Calculated properties

| Compound | Space group | Case | Functional | Remark | Result |
|---|---|---|---|---|---|
| Au3Ir | No. 139 | in the IrPt3 lattice | HSE03 | - | N(E) within ~0.2 eV of EF 0.674 states/eV per atom; average electron speed at the Fermi level 3.782 10⁵ m/s |
| Zr6Ge2Al | P-62m | - | PET-OMAD-S (machine-learned potential) | - | modulus of rigidity (Hill average) 42.82 GPa; Young's modulus E in the Hill approximation 113.4 GPa; elastic tensor component C11 170.5 GPa; elastic tensor component C12 83.63 GPa; elastic tensor component C13 87.28 GPa; elastic tensor component C33 123.9 GPa |
| NaZnSeH | R-3m | - | r2SCAN+D4 | - | static k value 9.3 |
| KRbBr2 | No. 225 | - | PET-OMat-S+D3(BJ) (machine-learned potential) | - | cell volume per atom 32.9 Å3/atom |
| Rb2PoCl6 | No. 87 | - | SG4 | - | electron band mass 0.88 m0 |
| Sc3PS2 | No. 71 | - | hybrid DFT (HSE06) | - | N(E) within ~0.2 eV of EF 0.334 states/eV per atom; modulus of rigidity (Hill average) 70.69 GPa; Young's modulus E in the Hill approximation 173.2 GPa; VRH Poisson's ratio 0.225; longitudinal sound velocity vl (polycrystalline) 7.481 km s⁻¹; polycrystalline shear wave velocity 4.456 km s⁻¹ |
| GaAsO4 | No. 20 | - | hybrid DFT (HSE06) | - | computed minimum direct energy gap 5.498 eV |
| ZrAgSe2 | No. 164 | - | r2SCAN+D3(BJ) | - | N(E) within ~0.2 eV of EF 0.440 states/eV per atom; average electron speed at the Fermi level 4.884 10⁵ m/s |
| Sc5C3N | No. 186 | - | PET-MAD-S 1.6 (machine-learned potential) | - | bulk modulus B 117 GPa |
| K2InF5 | P4/mmm | - | hybrid DFT (HSE06) | without LO-TO splitting | ω_max(Γ) 557 cm-1 |
| Mg5S2Te3 | No. 119 | +5.4% shear, axes [110] and [001] | DFT (r2SCAN) | - | computed bandgap energy 2.83 eV |
| AlNaTe2 | No. 122 | - | DFT-PBEsol | - | cell volume per atom 33.0 Å3/atom |